Calculated properties

tetragonal Sn₃AuSb₂ [I4/mmm, no. 139], germanium on the tin site (Ge_Sn) (next to 4 Au and 2 Sb), sublattice concentration 1/15 by optB88-vdW (remark: doubtful: it includes the strain energy of another functional's geometry) → substitution energy E_sub 0.66 eV
Sr3Mg2In9 [C2/m], Ge substituting for In (8-fold site), 1 in 18 by PBEsol → substitution energy E_sub 0.27 eV
cubic CoMn₂Ge [F-43m, no. 216], rhodium on the cobalt site (Rh_Co), sublattice concentration 1/8 by PBEsol (remark: doubtful) → substitution energy E_sub -0.22 eV
Rb2SrCaAs2 [P-4m2], Sb substituting for As, 1 in 8 by AM05 (remark: doubtful: it includes the strain energy of another functional's geometry) → substitution energy E_sub 0.10 eV
cubic Pd₃V [Pm-3m, no. 221], bismuth on the vanadium site (Bi_V), sublattice concentration 1/8 by HSE06 (remark: not the ground state; doubtful: it includes the strain energy of another functional's geometry) → substitution energy E_sub -1.30 eV
Ga4P3Sb [Amm2], Te substituting for Sb, 1 in 4 by LDA (remark: doubtful: it includes the strain energy of another functional's geometry) → substitution energy E_sub 0.23 eV
orthorhombic ordered Sr₀.₃₇₅Ca₀.₆₂₅ [Cmmm, no. 65], lanthanum on the calcium site (La_Ca) (site 2 of 3), sublattice concentration 1/20 by HSE06 (remark: doubtful: it includes the strain energy of another functional's geometry) → substitution energy E_sub 0.45 eV
rhombohedral ordered Hf₀.₃₇₅Zr₀.₆₂₅N [R-3m, no. 166], carbon on the nitrogen site (C_N) (next to 3 Hf and 3 Zr), sublattice concentration 1/16 by r2SCAN+SOC (remark: doubtful: it includes the strain energy of another functional's geometry) → substitution energy E_sub 1.23 eV
Sb2Se2Te [R-3m], Au substituting for Sb, 1 in 26 by r2SCAN+rVV10 → substitution energy E_sub 1.25 eV
Mn5Si3-type Zr₅Si₃, zinc on the silicon site (Zn_Si), sublattice concentration 1/12 by PBEsol (remark: doubtful) → substitution energy E_sub 1.89 eV
RhPtGe [F-43m], Pd substituting for Rh, 1 in 8 by r2SCAN-L (remark: doubtful: it includes the strain energy of another functional's geometry) → substitution energy E_sub -0.04 eV
chalcopyrite ZnSnP2 [I-42d], Hf substituting for Sn, 1 in 8 by LDA (remark: doubtful: it includes the strain energy of another functional's geometry) → substitution energy E_sub -0.62 eV
L12 PdCu3 [Pm-3m], Zr substituting for Pd, 1 in 8 by SevenNet-0 (machine-learned potential) → substitution energy E_sub 0.47 eV
monoclinic Sn₃Zn₃Cu₆S₈Se₄ [Cm, no. 8], cadmium on the zinc site (Cd_Zn) (site 1 of 3), sublattice concentration 1/6 by HSE06 → substitution energy E_sub 0.39 eV
rhombohedral Mn₄V₃Si [R-3m, no. 166], niobium on the vanadium site (Nb_V) (8-fold site), sublattice concentration 1/12 by PBEsol → substitution energy E_sub 0.91 eV
tetragonal AlCuRh₂ [P4/mmm, no. 123], mercury on the aluminum site (Hg_Al), sublattice concentration 1/8 by PBEsol → substitution energy E_sub 3.13 eV
orthorhombic TaLaO₄, gold on the tantalum site (Au_Ta), sublattice concentration 1/4 by optB88-vdW (remark: doubtful: it includes the strain energy of another functional's geometry) → substitution energy E_sub 12.36 eV
monoclinic RhInNa₂O₄ [P2/m, no. 10], calcium on the sodium site (Ca_Na) (site 1 of 2), sublattice concentration 1/8 by MACE-MPA-0+D3(BJ) (machine-learned potential) → substitution energy E_sub -1.86 eV
TiTaWAl [F-43m], Nb substituting for Ti, 1 in 8 by rev-vdW-DF2 (remark: doubtful: it includes the strain energy of another functional's geometry) → substitution energy E_sub 0.71 eV
1T-TiS₂ [P-3m1, no. 164], niobium on the titanium site (Nb_Ti), sublattice concentration 1/9 by r2SCAN+D3(BJ)-ATM → substitution energy E_sub 1.04 eV
VZn7 [Fm-3m], Cr substituting for V, 1 in 4 by r2SCAN (remark: doubtful: the cells may be in different spin or electronic states, so their differences needn't come from the stated change) → substitution energy E_sub -0.19 eV
tetragonal Co₂MgP₂ [I4/mmm, no. 139], iron on the cobalt site (Fe_Co), sublattice concentration 1/10 by PBEsol → substitution energy E_sub -0.05 eV
HgRhF6 [R-3], Sb substituting for Hg, 1 in 4 by MACE-MPA-0 (machine-learned potential) → substitution energy E_sub -3.50 eV
Ta4NbW5 [P4/mmm], Sn substituting for Nb, 1 in 4 by PET-OMat-S (machine-learned potential) → substitution energy E_sub 1.42 eV
rhombohedral MnCaC₂O₆ [R-3, no. 148], iron on the manganese site (Fe_Mn), sublattice concentration 1/4 by HSE06 (remark: doubtful: it includes the strain energy of another functional's geometry) → substitution energy E_sub 0.92 eV
rhombohedral Sb₂Te₃ [R-3m, no. 166], bismuth on the antimony site (Bi_Sb), sublattice concentration 1/14 by r2SCAN+rVV10 → substitution energy E_sub -0.32 eV
tetragonal ordered ZnGe₀.₅Si₀.₅N₂ [I-4, no. 82], indium on the germanium site (In_Ge), sublattice concentration 1/4 by PBEsol → substitution energy E_sub 3.04 eV
monoclinic Al₅Mo [C2/c, no. 15], strontium on the molybdenum site (Sr_Mo), sublattice concentration 1/6 by PET-OMAD-S (machine-learned potential) → substitution energy E_sub 4.07 eV
AuCuIn2Te4 [I-4], Cd substituting for Au, 1 in 5 by r2SCAN+SOC (remark: doubtful: it includes the strain energy of another functional's geometry) → substitution energy E_sub -0.34 eV
tetragonal Pd₁₄VMg [P4/mmm, no. 123], silver on the palladium site (Ag_Pd) (site 1 of 5), sublattice concentration 1/28 by r2SCAN → substitution energy E_sub 0.02 eV
hexagonal MgB₂, yttrium on the magnesium site (Y_Mg), sublattice concentration 1/8 by LDA+SOC → substitution energy E_sub -1.34 eV
CuAu-type IrNb, tungsten on the iridium site (W_Ir), sublattice concentration 1/16 by rMS-RPBEl (remark: doubtful: it includes the strain energy of another functional's geometry) → substitution energy E_sub 2.02 eV